Simulation summary

When CsCuO$_{2}$ (#63) (-1.5% biaxial strain in the (001) plane) is calculated with PET-MAD-S 1.6 (machine-learned potential), the E$_{strained}$ − E$_{unstrained}$ is 2.460 meV/atom and the mean in-plane normal stress in the tension-positive convention is -1.230 GPa.